Calculated properties

When ordered Mg0.25Hg0.75S [R3m] (uniaxial strain ε = +2% along [1-100]) is calculated with MACE-MPA-0 (machine-learned potential), the volume per atom is 26.3 Å³ per atom. We ran PET-MAD-S 1.6 (machine-learned potential) on Ti3TaZn2C2 [P3m1] and found that its volume per atom is 13.6 Å³ per atom. We ran DFT-r2SCAN on Y4AuAl3 [Pmm2] and found that its volume per atom is 24.6 Å³ per atom. When CuGaTi2O6 [R3] ((10-10) plane strained biaxially by -1.2%) is calculated with DFT-PBEsol, the volume per atom is 9.9 Å³ per atom.